Simulation summary

BiSF [Pnma] by r²SCAN and r²SCAN+rVV10 → frequency of the highest polar LO mode 335 cm⁻¹
Lu2MoO6 [I-42m] by DFT (r2SCAN) → frequency of the highest polar LO mode 987 cm⁻¹
CaLa2ZrO6 [R-3] by DFT (r2SCAN) → frequency of the highest polar LO mode 639 cm⁻¹
BaSn2O3 [Cmcm] by DFT (r2SCAN) → frequency of the highest polar LO mode 679 cm⁻¹
BaLa2Cr2O7 [I4/mmm] by r²SCAN+U and HSE06 → frequency of the highest polar LO mode 693 cm⁻¹
BiSe2 [C2/m] by r²SCAN and r²SCAN+rVV10 → frequency of the highest polar LO mode 199 cm⁻¹
w-BN [P63mc] by DFT (r2SCAN) → frequency of the highest polar LO mode 1300 cm⁻¹ [experiment: BN (cubic, F-43m): zone-centre LO phonon = 1305 cm⁻¹ (polycrystal, Raman scattering)]
PbTiO3 [P21/m] by DFT (r2SCAN) → frequency of the highest polar LO mode 868 cm⁻¹
YInTeS [R3m] by r²SCAN and r²SCAN+rVV10 → frequency of the highest polar LO mode 283 cm⁻¹
PbCrO(BO3) [Pnma] by r²SCAN+U and HSE06 → frequency of the highest polar LO mode 1332 cm⁻¹
CuAl2Cr3Se8 [R3m] by r²SCAN and PBEsol+U → frequency of the highest polar LO mode 371 cm⁻¹
Bi2TeS2 [R3m] by r²SCAN and r²SCAN+rVV10 → frequency of the highest polar LO mode 245 cm⁻¹
Rb3InS3 [C2/m] by r²SCAN and r²SCAN+rVV10 → frequency of the highest polar LO mode 359 cm⁻¹
LaB2O4F [Pbca] by DFT (r2SCAN) → frequency of the highest polar LO mode 1582 cm⁻¹
Ca4MnO5 [I4/m] by r²SCAN+U and HSE06 → frequency of the highest polar LO mode 581 cm⁻¹
Sc2(CN2)3 [R-3c] by DFT (r2SCAN) → frequency of the highest polar LO mode 2270 cm⁻¹
SrCaMgSbAs [Cmc21] by r²SCAN and r²SCAN+rVV10 → frequency of the highest polar LO mode 305 cm⁻¹
epsilon-VO(PO4) [Cc] by DFT (r2SCAN) → frequency of the highest polar LO mode 1202 cm⁻¹
BaNb2F12 [P1] by DFT (r2SCAN) → frequency of the highest polar LO mode 730 cm⁻¹
TlScS2 [P63/mmc] by DFT (r2SCAN) → frequency of the highest polar LO mode 367 cm⁻¹
Sr3AlHO4 [I4/mcm] by DFT (r2SCAN) → frequency of the highest polar LO mode 1062 cm⁻¹
Sr2HfS4 [Pbam] by r²SCAN and r²SCAN+rVV10 → frequency of the highest polar LO mode 344 cm⁻¹
La2MgRuO6 [R-3] by r²SCAN and HSE06 → frequency of the highest polar LO mode 708 cm⁻¹
Y3Ag3TiS8 [R-3m] by DFT (r2SCAN) (remark: has imaginary modes) → frequency of the highest polar LO mode 320 cm⁻¹
GeSb4S7 [P21/m] by r²SCAN and r²SCAN+rVV10 → frequency of the highest polar LO mode 350 cm⁻¹
CsClO3 [R3m] by DFT (r2SCAN) → frequency of the highest polar LO mode 1016 cm⁻¹
Zn2TiO4 [Fd-3m] by DFT (r2SCAN) → frequency of the highest polar LO mode 783 cm⁻¹
cuspidine-type Gd4Ga2O9 by r²SCAN and HSE06 → frequency of the highest polar LO mode 794 cm⁻¹
LT-TiPtGe by DFT (r2SCAN) → frequency of the highest polar LO mode 272 cm⁻¹
K2Co(H2P2O7)2·2H2O [P-1] by r²SCAN+U and HSE06 → frequency of the highest polar LO mode 3452 cm⁻¹
CH5MnO4P [Pnma] by r²SCAN+rVV10 and HSE06 → frequency of the highest polar LO mode 3632 cm⁻¹
Ca4ZrTi3Si4O20 [P-1] by DFT (r2SCAN) → frequency of the highest polar LO mode 1020 cm⁻¹